DFT results

When the (010) surface of epsilon1-Cu3Ge (Pmmn) (ending in half a plane of CuGe over 2 Cu) is calculated with r2SCAN, the surface energy is 1.26 J/m².